Computed values

Formula & Space group & Theory & Result \\
\hline
Hf₄Mn₂Fe₅Co & C2/m, #12 & MACE-MPA-0 (machine-learned potential) & Hill-averaged shear modulus G_H 66.03 GPa; VRH Young's modulus 174.2 GPa; maximum zone-centre vibrational frequency of the computational cell 295.1 cm^-1; mixing enthalpy with respect to R3̄m Hf₂MnCo₃ and R3̄m Hf₂MnFe₃ 3.811 meV atom⁻¹; Poisson's ratio from the Hill-averaged bulk and shear moduli 0.319; polycrystalline P-wave velocity 4.685 km s⁻¹ \\
Zr₂GaC & R3̄m, #166 & PET-MAD-S 1.6 (machine-learned potential) & Hill-averaged shear modulus G_H 82.22 GPa; VRH Young's modulus 202.9 GPa; second-order elastic constant C11 268.9 GPa; second-order elastic constant C12 56.21 GPa; second-order elastic constant C13 58.67 GPa; second-order elastic constant C33 257.9 GPa \\